Calculated properties

alpha-aluminum oxide, Co_Al, M_tot = 0 μ_B at q = 0, M_tot = 1 μ_B at q = -1, metastable state at q = -1 by HISS (remark: a lower electronic state was found; such values missed their lab check) -> vertical luminescence energy for conduction-band electron capture, initial defect charge 0 3.64 eV, vertical electron photoionization energy of the defect in charge state -1 6.86 eV, vertical optical emission energy, defect to valence band, charge -1 before capture 2.59 eV, vertical optical ionization energy, hole to the valence band, initial charge state 0 5.80 eV
cobalt disilicide [Fm3̄m], fluorite type, negative pressure of −2 GPa, shear on (001) toward [110], other stresses free to relax, stress and strain taken from the dilated cell by r2SCAN meta-GGA (remark: not checked against measurements; the structure may change to another form before the highest stress; in r2SCAN an instability sets in before the peak) -> τ_ideal (true shear stress, first peak) 28.3 GPa, shear strain (engineering) at peak stress 38.5 %
loss of one Cl atom from adsorbed MoCl₄ to the surface, forming MoCl₃* and Cl*, on Si-terminated Mo₅Si₃(110) by harmonic transition-state theory on r²SCAN+rVV10//rev-vdW-DF2 (remark: the same calculation in rev-vdW-DF2 missed its lab check on barriers; a bond is so stretched that an adsorbate may be little more than its pieces; the path may not begin at the reactant's pose; it probably has a faster way to split) -> log10 of the forward rate constant in s⁻¹ at 200 °C 12.4, log10 of the forward rate constant in s⁻¹ at 300 °C 12.5, log10 of the forward rate constant in s⁻¹ at 400 °C 12.5
cubic scandia, migration of the Ga interstitial, path: the lowest for long-range travel, charge +3 by HSE06 hybrid DFT (remark: not checked against measurements) -> migration barrier 1.49 eV, migration volume (positive if pressure raises the barrier) 6.4 Å3, minimum ∂Em/∂ε_biax over orientations, (001) plane, tensile strain positive -141 meV/%, rate of change of the diffusion barrier with equibiaxial tensile strain in the (001) plane, highest value over orientations -45 meV/%, smallest signed change in migration barrier per unit tensile strain over all orientations, uniaxial stress along [110] -106 meV/%, max. dE_m/dε over orientations (uniaxial stress ∥ [110], tensile ε > 0) 48 meV/%
amorphous Ga-Zn oxide (Ga:Zn = 5:1), Ga atom (bonded to 5 O; 3.31 Å from the defect) at an O vacancy with one H 3.9 Å away (charge -1; as H on metal; the missing O was bonded to 2 Ga and 2 Zn; the metals nearest to the vacant site are Ga at 1.4 Å, Ga at 1.7 Å, Ga at 2.1 Å, Ga at 3.0 Å and Ga at 3.6 Å) by HSE06 on r²SCAN geometries (remark: such values missed their lab check; a learned potential made the glass; metals trap two of the electrons) -> ⁷¹Ga quadrupolar coupling constant C_Q -32.2 MHz
ditantalum nitride [P3̄1m], S bound to the N vacancy, lowest-energy N site, S coordinated to 6 Ta by r²SCAN+rVV10 on rescaled r²SCAN geometries (remark: not checked against measurements; the lowest interstitial has a host atom off its site, which may take a high barrier to reach; in the undisturbed crystal it would dissolve less, bind to vacancies more strongly and perhaps move faster) -> ZPE-uncorrected E_bind(S_i–vacancy) with attraction taken as positive 2.67 eV, vacancy trap binding energy for the sulfur interstitial (attraction positive, r2SCAN ZPVE included) 2.67 eV
solid In2(tmeda)(Me)6, molecular crystal, space group P21/c, 2 formula units per primitive cell, hypothetical packing copied from the Ga analogue by r²SCAN-D4//rev-vdW-DF2 (remark: the same calculation in rev-vdW-DF2 missed its lab check on differences between like compounds; melting and decomposition are ignored; this method overstates metal-organics' vapor pressures, on average over tenfold; the real compound may be bridged, and far less volatile; a very soft mode may overstate the entropy and pressure) -> decimal logarithm of the saturated vapour pressure in Pa at 25 °C 0.4
V_O near an interface of ZrO₂/SiO₂/Si(001), interface 3, second contact of SiO₂ with ZrO₂, 2.3 Å into a-SiO₂, site coordinated by 2 Si by HSE06 hybrid DFT (remark: one site in one model) -> total spin magnetic moment (q = +1) 1 Bohr magnetons, smallest Si-Si interatomic distance across the vacant site (charge state +1) 5.17 Å, Hirshfeld spin population of the most spin-polarized atom, Si, charge state +1 0.69 Bohr magnetons
α-In₂Se₃-type GaInS₃ QL, atomic order S-Ga-S-In-S (bottom first), reversed form (fourfold metal above) on the polar form's lattice, polar form being the one with its fourfold metal below by HSE06 on r²SCAN+rVV10 geometries (remark: not checked against measurements) -> energy difference ΔE with respect to the polar phase 514.90 meV per 5-atom cell, vacuum-to-vacuum electrostatic potential step (top minus bottom) 1.428 V
amorphous InGaZnO4, Ga atom (bonded to 4 O; 3.84 Å from the defect) at interstitial H (charge -1; as H on metal; nearest metals Zn at 1.6 Å, In at 1.9 Å, Zn at 2.5 Å, Ga at 3.5 Å and Ga at 3.5 Å) by r2SCAN meta-GGA (remark: not checked against measurements; a learned potential made the glass; usually not the lowest form at this charge; without the cell's charged background, about 0.2 eV higher per unit of positive charge; with the core hole its sign may differ) -> initial-state Ga 1s core-level binding energy shift relative to the Ga average in the defect-free film -0.05 eV, Ga 1s binding energy shift in the initial-state approximation, relative to the same atom without the defect 0.00 eV
Si-terminated ZrSi₂(021) with one Zr atom 4.6 Å below the surface replaced by Sc, axes c < a < b by BEEF-vdW on rescaled rev-vdW-DF2 geometries (remark: the same calculation in rev-vdW-DF2 missed its lab check on pure metals) -> energy to replace one zirconium atom with scandium using the elemental solids as reservoirs 0.39 eV
amorphous In-Ga oxide (In:Ga = 3:1), 16 O atoms (those within 4 Å of the defect) at an O vacancy with one H 2.3 Å away (charge -1; as H on metal; the missing O was bonded to 3 In; the metals nearest to the vacant site are In at 1.3 Å, In at 2.0 Å, In at 2.5 Å, In at 3.7 Å and In at 3.8 Å) by r2SCAN meta-GGA (remark: not checked against measurements; a learned potential made the glass; the structure isn't a minimum in HSE06; it may ionize in a larger cell; metals trap two of the electrons, and in HSE06 such forms are almost never as stable as charge +1; without the cell's charged background, about 0.2 eV higher per unit of positive charge) -> average defect-induced change in the initial-state O 1s binding energy of the same atoms -0.03 eV
beta-gallium(III) oxide [C2/m], Zn_Ga-Hᵢ, ground-state configuration in each charge state by HSE06 hybrid DFT (remark: not checked against measurements) -> donor level (+1/0) above Ev 0.67 eV, shift per unit pressure of the (+1/0) defect level measured from the valence band edge, ET − EV -11 meV/GPa, pressure derivative of the (+1/0) level depth below the conduction-band minimum 57 meV/GPa
amorphous In-Zn oxide (In:Zn = 2:1), In atom (neighbours O at 2.03, 2.09, 2.13, 2.29 and 2.35 Å; nearest metal In at 3.13 Å; 2.31 Å from the defect) at an O vacancy (charge +2; the missing O was bonded to 3 In; nearest metals In at 2.0 Å, In at 2.3 Å, Zn at 3.3 Å, In at 3.3 Å and In at 3.6 Å) by r²SCAN ΔSCF (remark: not checked against measurements; a learned potential made the glass; the structure isn't a minimum in HSE06; includes a lasting rearrangement of the glass; without the cell's charged background, about 0.2 eV higher per unit of positive charge) -> In 3d core-level binding energy shift relative to the In average in the defect-free film 0.19 eV
NH3 adsorbed on Ru(10-15) precovered with 1.8 PhEt per nm², 1.69 nm² cell, PhEt: ethylbenzene by optB88-vdW//rev-vdW-DF2 (remark: the same calculation in rev-vdW-DF2 missed its lab check on clean surfaces) -> adsorption energy E_ads (negative = bound) -0.95 eV
zincite (zinc oxide), Na_Zn-V_O, charge 0, spin 1/2, about Cs symmetry, nucleus: Na with 3 O at 2.16 to 2.18 Å, part of the defect, 3.27 Å from the atom with the most spin by PBEsol on HSE06 geometries (remark: this charge is never the stable one) -> ²³Na NQCC 5.28 MHz, atomic spin population (Voronoi partitioning) 0.072 electrons
the aqueous oxidation of the Si-C bond of Si(OH)2F-CH2SiH3 (a cluster model of SiC or SiCO) by peracetic acid, 3 further explicit waters, etchant at 1 mol/L, multistep oxidation by r²SCAN-D4/SMD//B3LYP-D4 (remark: this method missed its lab check) -> reactant-complex free energy at 25 °C, referenced to the free reactants 12.2 kJ/mol, ΔG(separated reactants → intermediate adduct) at 25 °C 51.4 kJ/mol, Gibbs energy of TS II relative to the separated reactants, C–O bond formation, Si–C bond cleavage, O–O bond cleavage and H transfer, 25 °C 88.4 kJ/mol, free energy of the product complex with respect to the isolated reactants at 25 °C -294.3 kJ/mol
zinc blende aluminum arsenide, O_As-O_As, charge +2, C2v symmetry, local vibrational mode: the 8th highest of 10 found about its light atoms, in a phonon gap by r2SCAN meta-GGA (remark: its lab check passed, but had no case like this; further local modes may be missing) -> harmonic wavenumber 248 cm^-1, harmonic frequency with ¹⁸O replacing ¹⁶O at both O sites of the defect 246 cm^-1
α-quartz SiO₂(0001) with a geminal-silanol density of 9.7 nm⁻², plus 4.2 HCl/nm², recoil ejection of HCl from the surface, non-covalently held HCl, kicked as one body along the outward surface normal, H depth 0.93 Å from the topmost atom, 1.44 nm² cell, 0 K by r²SCAN+rVV10 on r²SCAN geometries (remark: not checked against measurements) -> E_removal (neutral HCl to infinite separation, unrelaxed) 0.47 eV
amorphous indium gallium oxide with an atomic In:Ga ratio of 1:1, Ga atom (bonded to 4 O; 2.98 Å from the defect) at an O vacancy holding two H (charge 0; as two H on metals; the missing O was bonded to 3 Ga; nearest metals Ga at 1.6 Å, Ga at 2.1 Å, Ga at 2.4 Å, In at 3.3 Å and Ga at 3.4 Å) by HSE06 on r²SCAN geometries (remark: such values missed their lab check; a learned potential made the glass; includes a lasting rearrangement of the glass; the sign means little, as η is near 1) -> ⁷¹Ga quadrupolar coupling constant C_Q -16.8 MHz
elementary step N₂O* → NO* + N* on CO-covered Rh(111) with 9.9 preadsorbed CO per nm², in-plane cell area 1.01 nm² by rev-vdW-DF2 (remark: the barrier may be too high, as the path starts above the reactants' lowest state; the barrier may be too low, as DFT didn't follow the whole path; an earlier saddle may be higher) -> N···N distance in the TS, breaking bond 2.10 Å, ν_imag of the transition state (magnitude, slab frozen) 31 cm^-1, net Bader charge on the adsorbate in the activated complex -0.29 e, ZPE(TS) − ZPE(reactant state) -0.07 eV
monoclinic ZrO₂(1̄11) bearing 2.3 terminal OH, 2.3 bridging OH and 2.3 H₂O per nm² (hydroxylated), reaction O-H* + AlCl3 → O-AlCl2* + HCl (first ligand exchange), in-plane supercell area of 1.33 nm² by r²SCAN+rVV10 (remark: other bonds change too) -> change in outward electric dipole moment per cell on forming the activated complex from the unreacted surface -0.75 e Å, slab HOMO energy vs. vacuum after reaction (any gas-phase product removed) -7.12 eV, E_LUMO − E_vac of the slab after reaction, with any gaseous byproduct removed -2.87 eV, Δμz per cell (z outward, surface after the step minus surface before, any gaseous product removed) -0.50 e Å
pristine InP (110) facet, In atom (in C2H6In; bonded to 2 C, and to 2 P of the surface) of the adsorbed product of the step InMe3 → InMe2* + Me*, adsorbed at a surface density of 0.68 × 10¹⁴ per cm² by HSE06 ΔSCF on r²SCAN+rVV10 geometries (remark: its lab check passed, but had no case like this; the product may have lower forms) -> indium 3d5/2 core-electron binding energy shift (ΔCEBE) from the same level in the substrate 0.15 eV
an As vacancy near the interface of Al2O3 on In-terminated InAs(001), 2.0 Å into the InAs from interface 1, the upper cation-terminated (001) face of InAs against Al2O3, at a site bonded to 4 In by HSE06 hybrid DFT (remark: one site in one model; the defect moves or rebonds away from this site; a charge may be bound only by the small cell) -> total spin magnetic moment (q = 0) 1 Bohr magnetons, smallest In-In interatomic distance across the vacant site (charge state 0) 2.84 Å, Hirshfeld spin population of the most spin-polarized atom, In, charge state 0 0.14 Bohr magnetons